compound  symmetry  system  theory  remark  result
RbSb2(PO4)(SO4)2  P-1  electron carriers  HSE06+SOC  -  Seebeck coefficient at 600 K (doping 1e+18 per cm³) -674 μV/K; Seebeck coefficient at 600 K (doping 1e+19 per cm³) -475 μV/K; Seebeck coefficient at 600 K (doping 1e+20 per cm³) -279 μV/K; Seebeck coefficient at 600 K (doping 1e+21 per cm³) -105 μV/K
Ba3Lu2O6  I4/mmm  electron carriers  HSE06+SOC  -  Seebeck coefficient at 600 K (doping 1e+18 per cm³) -604 μV/K; Seebeck coefficient at 600 K (doping 1e+19 per cm³) -405 μV/K; Seebeck coefficient at 600 K (doping 1e+20 per cm³) -207 μV/K; Seebeck coefficient at 600 K (doping 1e+21 per cm³) -43 μV/K
SrTeO4  Pbcn  mobile holes (h⁺)  r²SCAN+SOC  -  Seebeck coefficient at 600 K (doping 1e+18 per cm³) 812 μV/K; Seebeck coefficient at 600 K (doping 1e+19 per cm³) 614 μV/K; Seebeck coefficient at 600 K (doping 1e+20 per cm³) 416 μV/K; Seebeck coefficient at 600 K (doping 1e+21 per cm³) 221 μV/K
rock-salt LaSb  Fm-3m  mobile holes (h⁺)  r²SCAN+SOC  The undoped crystal's own electrons and holes change the coefficient by 10 μV/K or more up to 10²⁰ per cm³ at 300 K, up to 10²⁰ at 600 K and up to 10²⁰ at 900 K, and the second set's often at heavier doping and lower temperature too. Those values, of which some even have their sign reversed, hang on the overlap, and on giving electrons and holes the same relaxation time. r2SCAN can close a real gap. HSE06 gives these bands no gap  Seebeck coefficient at 600 K (doping 1e+18 per cm³) -24 μV/K; Seebeck coefficient at 600 K (doping 1e+19 per cm³) -23 μV/K; Seebeck coefficient at 600 K (doping 1e+20 per cm³) -10 μV/K; Seebeck coefficient at 600 K (doping 1e+21 per cm³) 68 μV/K
Ag2MgGeS4  Pmn2_1  electron carriers  HSE06+SOC  -  Seebeck coefficient at 600 K (doping 1e+18 per cm³) -404 μV/K; Seebeck coefficient at 600 K (doping 1e+19 per cm³) -214 μV/K; Seebeck coefficient at 600 K (doping 1e+20 per cm³) -73 μV/K
GeSbTe3  R-3  mobile holes (h⁺)  r²SCAN+SOC  The undoped crystal's own electrons and holes change the coefficient by 10 μV/K or more up to 10¹⁸ per cm³ at 300 K, up to 10¹⁹ at 600 K and up to 10²⁰ at 900 K, and the second set's often at heavier doping and lower temperature too. Those values, of which some even have their sign reversed, hang on the gap, and on giving electrons and holes the same relaxation time. r2SCAN usually makes a gap too narrow. HSE06 gives these bands a gap of 0.34 eV  Seebeck coefficient at 600 K (doping 1e+18 per cm³) -11 μV/K; Seebeck coefficient at 600 K (doping 1e+19 per cm³) 328 μV/K; Seebeck coefficient at 600 K (doping 1e+20 per cm³) 204 μV/K; Seebeck coefficient at 600 K (doping 1e+21 per cm³) 56 μV/K
SrZn(OH)4·H2O  P-1  mobile holes (h⁺)  r²SCAN+SOC  The holes are so heavy that they may hop rather than move in bands, which the calculation assumes  Seebeck coefficient at 600 K (doping 1e+18 per cm³) 830 μV/K; Seebeck coefficient at 600 K (doping 1e+19 per cm³) 632 μV/K; Seebeck coefficient at 600 K (doping 1e+20 per cm³) 433 μV/K; Seebeck coefficient at 600 K (doping 1e+21 per cm³) 235 μV/K
CuScTiS4  Imma  electron carriers  r²SCAN+SOC  The undoped crystal's own electrons and holes change the coefficient by 10 μV/K or more up to 10²⁰ per cm³ at 300 K, up to 10²⁰ at 600 K and up to 10²¹ at 900 K, and the second set's often at heavier doping and lower temperature too. Those values, of which some even have their sign reversed, hang on the overlap, and on giving electrons and holes the same relaxation time. r2SCAN can close a real gap. HSE06 gives these bands a gap of 0.34 eV  Seebeck coefficient at 600 K (doping 1e+18 per cm³) 32 μV/K; Seebeck coefficient at 600 K (doping 1e+19 per cm³) 23 μV/K; Seebeck coefficient at 600 K (doping 1e+20 per cm³) -58 μV/K; Seebeck coefficient at 600 K (doping 1e+21 per cm³) -84 μV/K
In5As3S3  Pmm2  mobile holes (h⁺)  r²SCAN+SOC  The undoped crystal's own electrons and holes change the coefficient by 10 μV/K or more up to 10¹⁸ per cm³ at 900 K, and the second set's often at heavier doping and lower temperature too. Those values hang on the gap, and on giving electrons and holes the same relaxation time. r2SCAN usually makes a gap too narrow. HSE06 gives these bands a gap of 0.98 eV  Seebeck coefficient at 600 K (doping 1e+18 per cm³) 501 μV/K; Seebeck coefficient at 600 K (doping 1e+19 per cm³) 305 μV/K; Seebeck coefficient at 600 K (doping 1e+20 per cm³) 119 μV/K; Seebeck coefficient at 600 K (doping 1e+21 per cm³) 55 μV/K
ordered Ga0.875Al0.125Sb  F-43m  electron carriers  r²SCAN+SOC  The undoped crystal's own electrons and holes change the coefficient by 10 μV/K or more up to 10¹⁸ per cm³ at 600 K and up to 10¹⁹ at 900 K, and the second set's often at heavier doping and lower temperature too. Those values hang on the gap, and on giving electrons and holes the same relaxation time. r2SCAN usually makes a gap too narrow. HSE06 gives these bands a gap of 0.76 eV  Seebeck coefficient at 600 K (doping 1e+18 per cm³) -376 μV/K; Seebeck coefficient at 600 K (doping 1e+19 per cm³) -257 μV/K; Seebeck coefficient at 600 K (doping 1e+20 per cm³) -128 μV/K
YScF6  Fm-3m  electron carriers  r²SCAN+SOC  -  Seebeck coefficient at 600 K (doping 1e+18 per cm³) -826 μV/K; Seebeck coefficient at 600 K (doping 1e+19 per cm³) -628 μV/K; Seebeck coefficient at 600 K (doping 1e+20 per cm³) -430 μV/K; Seebeck coefficient at 600 K (doping 1e+21 per cm³) -231 μV/K
LaSbO4  P2_1/c  electron carriers  r²SCAN+SOC  -  Seebeck coefficient at 600 K (doping 1e+18 per cm³) -507 μV/K; Seebeck coefficient at 600 K (doping 1e+19 per cm³) -312 μV/K; Seebeck coefficient at 600 K (doping 1e+20 per cm³) -135 μV/K
Ca3WO6  R-3  electrons  HSE06+SOC  -  Seebeck coefficient at 600 K (doping 1e+18 per cm³) -733 μV/K; Seebeck coefficient at 600 K (doping 1e+19 per cm³) -535 μV/K; Seebeck coefficient at 600 K (doping 1e+20 per cm³) -337 μV/K; Seebeck coefficient at 600 K (doping 1e+21 per cm³) -140 μV/K
MgO  Fm-3m  electrons  HSE06+SOC  -  Seebeck coefficient at 600 K (doping 1e+18 per cm³) -452 μV/K; Seebeck coefficient at 600 K (doping 1e+19 per cm³) -258 μV/K; Seebeck coefficient at 600 K (doping 1e+20 per cm³) -96 μV/K
La5O2NS4  C2/m  electron carriers  HSE06+SOC  -  Seebeck coefficient at 600 K (doping 1e+18 per cm³) -630 μV/K; Seebeck coefficient at 600 K (doping 1e+19 per cm³) -432 μV/K; Seebeck coefficient at 600 K (doping 1e+20 per cm³) -241 μV/K; Seebeck coefficient at 600 K (doping 1e+21 per cm³) -80 μV/K
K3(SeO4)F  I4/mcm  electron carriers  r²SCAN+SOC  -  Seebeck coefficient at 600 K (doping 1e+18 per cm³) -530 μV/K; Seebeck coefficient at 600 K (doping 1e+19 per cm³) -333 μV/K; Seebeck coefficient at 600 K (doping 1e+20 per cm³) -152 μV/K; Seebeck coefficient at 600 K (doping 1e+21 per cm³) -41 μV/K
InGeSe  R-3m  mobile holes (h⁺)  HSE06+SOC  -  Seebeck coefficient at 600 K (doping 1e+18 per cm³) 476 μV/K; Seebeck coefficient at 600 K (doping 1e+19 per cm³) 282 μV/K; Seebeck coefficient at 600 K (doping 1e+20 per cm³) 116 μV/K
MgZrPt2Sb2  I-42d  electrons  HSE06+SOC  -  Seebeck coefficient at 600 K (doping 1e+18 per cm³) -392 μV/K; Seebeck coefficient at 600 K (doping 1e+19 per cm³) -235 μV/K; Seebeck coefficient at 600 K (doping 1e+20 per cm³) -130 μV/K; Seebeck coefficient at 600 K (doping 1e+21 per cm³) -112 μV/K
La2O2Se  P-3m1  electron carriers  r²SCAN+SOC  -  Seebeck coefficient at 600 K (doping 1e+18 per cm³) -682 μV/K; Seebeck coefficient at 600 K (doping 1e+19 per cm³) -484 μV/K; Seebeck coefficient at 600 K (doping 1e+20 per cm³) -292 μV/K; Seebeck coefficient at 600 K (doping 1e+21 per cm³) -131 μV/K
Sr2MoO5  P1  electron carriers  r²SCAN+SOC  -  Seebeck coefficient at 600 K (doping 1e+18 per cm³) -783 μV/K; Seebeck coefficient at 600 K (doping 1e+19 per cm³) -585 μV/K; Seebeck coefficient at 600 K (doping 1e+20 per cm³) -387 μV/K; Seebeck coefficient at 600 K (doping 1e+21 per cm³) -192 μV/K
Cd(C2H6OS)2(SCN)2  P-1  mobile holes (h⁺)  r²SCAN+SOC  -  Seebeck coefficient at 600 K (doping 1e+18 per cm³) 783 μV/K; Seebeck coefficient at 600 K (doping 1e+19 per cm³) 584 μV/K; Seebeck coefficient at 600 K (doping 1e+20 per cm³) 386 μV/K; Seebeck coefficient at 600 K (doping 1e+21 per cm³) 189 μV/K
ZnSiAsP  I2_12_12_1  electron carriers  r²SCAN+SOC  -  Seebeck coefficient at 600 K (doping 1e+18 per cm³) -557 μV/K; Seebeck coefficient at 600 K (doping 1e+19 per cm³) -361 μV/K; Seebeck coefficient at 600 K (doping 1e+20 per cm³) -183 μV/K; Seebeck coefficient at 600 K (doping 1e+21 per cm³) -64 μV/K
BiRuSe  P2_1/c  mobile holes (h⁺)  r²SCAN+SOC  The undoped crystal's own electrons and holes change the coefficient by 10 μV/K or more up to 10¹⁹ per cm³ at 600 K and up to 10²⁰ at 900 K, and the second set's often at heavier doping and lower temperature too. Those values, of which some even have their sign reversed, hang on the gap, and on giving electrons and holes the same relaxation time. r2SCAN usually makes a gap too narrow. HSE06 gives these bands a gap of 0.80 eV  Seebeck coefficient at 600 K (doping 1e+18 per cm³) 6 μV/K; Seebeck coefficient at 600 K (doping 1e+19 per cm³) 418 μV/K; Seebeck coefficient at 600 K (doping 1e+20 per cm³) 303 μV/K; Seebeck coefficient at 600 K (doping 1e+21 per cm³) 137 μV/K
AgIrS2  P2_1/m  mobile holes (h⁺)  r²SCAN+SOC  The undoped crystal's own electrons and holes change the coefficient by 10 μV/K or more up to 10¹⁸ per cm³ at 900 K, and the second set's often at heavier doping and lower temperature too. Those values hang on the gap, and on giving electrons and holes the same relaxation time. r2SCAN usually makes a gap too narrow. HSE06 gives these bands a gap of 1.82 eV  Seebeck coefficient at 600 K (doping 1e+18 per cm³) 710 μV/K; Seebeck coefficient at 600 K (doping 1e+19 per cm³) 512 μV/K; Seebeck coefficient at 600 K (doping 1e+20 per cm³) 314 μV/K; Seebeck coefficient at 600 K (doping 1e+21 per cm³) 130 μV/K